Task: estimate the rev-vdW-DF2//r2SCAN+rVV10 result for the reaction Ru(tmm)(CO)3 → Ru(tmm)(CO)2* + CO* (Ru(tmm)(CO)3 = tricarbonyl(trimethylenemethane)ruthenium) at a full inhibitor layer of benzenethiol (bound by PhSH → C6H5* + S* + ½ H2; 1.9 per nm²), less one molecule per cell, on bare Ru(0001) (1.57 nm² cell) (remark: not checked against measurements).
Answer: reaction energy (from the separated reactants to the adsorbed products) -3.49 eV

Task: estimate the RPBE//rev-vdW-DF2 result for CH3NH(ads) → CH2NH(ads) + H(ads) on the Rh(111) surface (remark: not checked against measurements).
Answer: reaction energy (each species adsorbed separately) 0.04 eV

Q: What does rev-vdW-DF2 give for CH3C(CH2)CH3(ads) → CH3C(CH)CH3(ads) + H(ads) on the Mo(110) surface (remark: not checked against measurements)?
A: The reaction energy (each species adsorbed separately) is -0.40 eV.

Q: What does ωB97M-V//r2SCAN+rVV10 give for the reaction N-H* + HfCp(NMe2)3 → N-Hf(C5H5)(NMe2)2* + HNMe2 (HfCp(NMe2)3 = (cyclopentadienyl)tris(dimethylamido)hafnium) at a full inhibitor layer of 1,2,4-triazole (bound by triazole + NH2* → C2H2N3* + NH3; 3.4 per nm²), less one molecule per cell, on amorphous Si3N4 with 4.3×10¹⁴ cm⁻² NH2 and 4.3×10¹⁴ cm⁻² NH (surface cell area 1.16 nm²) (remark: not checked against measurements; its edge-sharing tetrahedra may be unusually reactive; one patch of a glass that a learned potential made; the slab has a lower form)?
A: The reaction energy (from the separated reactants to the adsorbed products) is -0.15 eV and the reaction energy (from the separated reactants to the separated products) is -0.19 eV.

Q: What does r2SCAN+rVV10//rev-vdW-DF2 give for the elementary step CH3CHCH2* → CH3CCH2* + H* on the Al-terminated (110) surface of γ-TiAl (remark: not checked against measurements; the slab's lower magnetic state isn't used)?
A: The reaction energy (each species adsorbed separately) is -0.50 eV.

Q: What does optB88-vdW//r2SCAN+rVV10 give for the reaction O-H* + GaCl3 → O-GaCl2* + HCl at a full inhibitor layer of (dimethylamino)trimethylsilane (bound by SiMe3(NMe2) + H* → SiC3H9* + C2H7N; 2.7 per nm²), less one molecule per cell, on amorphous Al2O3 with 7.2 OH per nm² (1.11 nm² cell) (remark: not checked against measurements; one patch of a glass that a learned potential made; the slab has a lower form)?
A: The reaction energy (from the separated reactants to the separated products) is -1.21 eV.

Q: What does optB88-vdW//r2SCAN+rVV10 give for the reaction OH* + PhCOOH → C7H5O2* + H2O (PhCOOH = benzoic acid) on amorphous HfO2 with 6.7 OH/nm² (surface cell area 1.19 nm²) (remark: not checked against measurements; one patch of a glass that a learned potential made; other bonds change too)?
A: The reaction energy (from the separated reactants to the separated products) is 0.04 eV and the desorption energy of the gaseous product is 1.65 eV.

Task: estimate the optB88-vdW//rev-vdW-DF2 result for the reaction H2* → 2 H* on Ir(111) precovered with 2.9 CH2CHCH2 per nm² (1.03 nm² cell) (remark: not checked against measurements).
Answer: reaction energy (each species adsorbed separately) -0.84 eV

Task: estimate the rev-vdW-DF2//r2SCAN+rVV10 result for the reaction [C2H6N]* + HfCpCl3 → Cl* + [C2H6N]Hf(C5H5)Cl2 (HfCpCl3 = trichloro(cyclopentadienyl)hafnium) at a full inhibitor layer of bis(dimethylamino)dimethylsilane (bound by SiMe2(NMe2)2 → SiC4H12N* + C2H6N*; 1.3 per nm²) on bare W(110) (1.48 nm² cell) (remark: not checked against measurements).
Answer: reaction energy (from the separated reactants to the adsorbed products) -0.63 eV

Q: What does optB88-vdW//rev-vdW-DF2 give for PF* → F* + P* on the Si-terminated PtSi(011) surface (b < a < c setting) (remark: not checked against measurements)?
A: The reaction energy (each species adsorbed separately) is -1.31 eV.

Q: What does r2SCAN+rVV10 give for the reaction [C5H7O2]* + Hf(NMe2)4 → NMe2* + [C5H7O2]Hf(NMe2)3* (Hf(NMe2)4 = tetrakis(dimethylamido)hafnium) at a full inhibitor layer of acetylacetone (enol) (bound by Hacac → C5H7O2* + ½ H2; 3.4 per nm²), less one molecule per cell, on TiN (100), bare (surface cell area 1.78 nm²) (remark: not checked against measurements; other bonds change too)?
A: The reaction energy (from the separated reactants to the adsorbed products) is -0.47 eV.

Task: estimate the ωB97M-V//r2SCAN+rVV10 result for the reaction BuSH → SBu* + H* (by S-H scission, opening one of the surface's Si-Si bonds; BuSH = butanethiol) on (110)-oriented silicon terminated with one hydrogen per topmost surface atom (surface cell area 1.25 nm²) (remark: not checked against measurements).
Answer: reaction energy (from the separated reactants to the adsorbed products) -0.36 eV